DFT results

Compound	Symmetry	Functional	Result
Li$_{6}$SeBr$_{2}$Cl$_{2}$	C2/m, #12	r2SCAN + SOC	valence-band spin splitting Δ$_{v}$ 0.00 meV; coefficient α of the SOC-induced valence-band spin splitting 0.00 eV Å; spin-orbit-induced spin splitting in the conduction band 0.00 meV; spin-splitting parameter α of the conduction band 0.00 eV Å
GaZrY	I4/mmm, #139	r²SCAN	formation energy -0.5 eV per atom